Calculated properties

Calculations on Lu2W3O12 in R-3c with HSE06 yield a calculated band gap E_g of 6.22 eV.
With r²SCAN+rVV10, we obtain for TeS2O8 in C2/c a shear modulus μ of 11 GPa and a Young modulus of 27 GPa.
With r2SCAN, we obtain for tetragonal AlSbO4 (aluminum antimonate) in P-421m a calculated minimum direct band gap of 0.35 eV.
With HSE06, we obtain for tetragonal HgGa2GeAs4 in I-42m a calculated band gap E_g of 0.43 eV.
With PBEsol, we obtain for trigonal MgZr2H6 in P-3m1 a shear modulus μ of 33 GPa and a Young modulus of 88 GPa.
With r2SCAN, we obtain for tetragonal CuZnAuSiTe4 in I-4 (temperature: 300) a phonon thermal conductivity along the c axis at 300 K from r2SCAN Boltzmann transport calculations of 1.19 W m-1 K-1.
With r2SCAN, we obtain for triclinic PbHfGeO5 in P-1 (temperature: 300) a phonon thermal conductivity along the c axis at 300 K from r2SCAN Boltzmann transport calculations of 2.02 W m-1 K-1.
Calculations on Sn2Se3 in Pnma (temperature: 600, bands: hse06, carriers: electrons, doping: 19) with AMSET without the carriers' screening of phonons (r²SCAN's bands fitted to HSE06's, with spin-orbit coupling) yield an electron mobility at 600 K (AMSET) of 20 cm² V⁻¹ s⁻¹, an AMSET electron mobility along the second-best axis at 600 K of 15 cm² V⁻¹ s⁻¹, a POP share of the total electron scattering rate at 600 K (pure crystal) of 94 %, a Fröhlich scattering rate for electrons in the pristine material at 600 K of 149.9 per ps, an electron drift mobility μ computed using AMSET at a carrier density of 10¹⁹ cm⁻³ and 600 K of 19 cm² V⁻¹ s⁻¹ and an AMSET n-type conductivity at 600 K for n = 10¹⁹ cm⁻³ of 31 S/cm.
Calculations on hexagonal LaCuO2 in P63/mmc (temperature: 300) with Boltzmann equation in PET-MAD, on a structure that the potential relaxed and DFT didn't yield a MLIP-BTE fraction of phonon thermal conductivity arising from intermode tunneling at 300 K of 0.78 %, a τ_4ph⁻¹/τ_tot⁻¹ for heat-carrying phonons at T = 300 K (machine-learned potential, Boltzmann equation) of 11.3 %, a mean free path above which phonons carry half of the heat at 300 K (Boltzmann transport, machine-learned potential) of 122.3 nm, a 300 K lattice thermal conductivity (LTC) along a from the Peierls–Boltzmann equation using a machine-learned potential of 12.61 W m-1 K-1, a BTE-calculated LTC along the b axis at 300 K using a machine-learning force field (MLFF) of 12.61 W m-1 K-1 and a lattice thermal conductivity along [001] at 300 K obtained by solving the BTE with MLIP force constants of 16.11 W m-1 K-1.
Calculations on murdochite-type Ni6MnO8 in Fm-3m with r²SCAN+U+rVV10 yield a shear modulus μ of 98 GPa and a Young modulus of 251 GPa.
Calculations on BaGe2As2 in P42mc (temperature: 300) with Boltzmann equation in PET-MAD, on a structure that the potential relaxed and DFT didn't yield a MLIP-BTE fraction of phonon thermal conductivity arising from intermode tunneling at 300 K of 9.00 %, a τ_4ph⁻¹/τ_tot⁻¹ for heat-carrying phonons at T = 300 K (machine-learned potential, Boltzmann equation) of 9.8 %, a mean free path above which phonons carry half of the heat at 300 K (Boltzmann transport, machine-learned potential) of 33.0 nm, a 300 K lattice thermal conductivity (LTC) along a from the Peierls–Boltzmann equation using a machine-learned potential of 1.45 W m-1 K-1, a BTE-calculated LTC along the b axis at 300 K using a machine-learning force field (MLFF) of 1.45 W m-1 K-1 and a lattice thermal conductivity along [001] at 300 K obtained by solving the BTE with MLIP force constants of 1.51 W m-1 K-1.
Calculations on Ta2Zn3Al14Ge in R-3m (wavelength: 633, thickness: 10) with PBEsol yield a minimum plasma energy over polarizations of 3.00 eV, an intermediate principal plasma energy normalized to the largest of 1, a reflectivity at 633 nm of 85 %, a negative of the ratio of the real to the imaginary part of the permittivity at 633 nm of 1.53, a lightness index L* of 93 and an a* value of 0.00.
Calculations on rhombohedral SbTeI (antimony telluroiodide) in R-3 (temperature: 600, bands: hse06, doping: 21) with Boltzmann transport at a constant relaxation time (r²SCAN's bands fitted to HSE06's, with spin-orbit coupling) yield a CRTA Seebeck coefficient α at an n-type doping level of 10²¹ cm⁻³ and 600 K of -59 μV K⁻¹, a conductivity effective mass m*_c at 600 K for an electron concentration of 10²¹ cm⁻³ of 1.71 m₀, a N_v*K* (n-type, n = 10²¹ cm⁻³, T = 600 K) of 0.5, a peak thermoelectric power factor (PF) for electrons at 600 K with a constant relaxation time of 10 fs of 5.2 μW/(cm K²), a peak thermoelectric power factor (PF) for electrons along the most favorable axis at 600 K with a constant relaxation time of 10 fs of 10.5 μW/(cm K²) and an n-type power factor anisotropy at 600 K (best-axis peak over worst-axis value at the same doping) of 4.6.
Calculations on tetragonal CaRuSi3 in I4mm with r2SCAN yield a net magnetic moment μ of 0.00 μ_B/atom.
Calculations on NiAs-type scandium monotelluride in P63/mmc with r²SCAN+rVV10 yield a plasma frequency along the a axis of 2.76 eV, a plasma energy along the b direction of 2.76 eV, an ω_p,c of 3.96 eV and a ħω_p (largest principal component) of 3.96 eV.
Calculations on monoclinic LiNiAsO4 in P2/c with r²SCAN+U yield an incompressibility of 132 GPa.